DFT results

compound & case & theory & remark & result \\
\hline
gas-phase dissociative attachment (e + WF3(NH2) → NH2 + WF3⁻) & - & PBE0-D3(BJ)//ωB97X-D3(BJ) & not checked against measurements & thermochemical onset at 0 K 2.46 eV \\
non-crystalline SiO2 with 4.1 surface OH groups per square nanometer & reaction O-H* + Hf(NMe2)4 → O-Hf(NMe2)3* + HNMe2 (Hf(NMe2)4 = tetrakis(dimethylamido)hafnium) at a full inhibitor layer of pivalic acid (bound by tBuCOOH + OH* → C5H9O2* + H2O; 2.8 per nm²), less one molecule per cell,, in-plane cell area 1.45 nm² & r²SCAN+rVV10 & not checked against measurements; from a constrained structure, not a true saddle; one patch of a glass that a learned potential made; the slab has a lower form; the true top may be higher & ETS relative to the separated reactants -0.67 eV; activation barrier from the adsorbed state 0.28 eV \\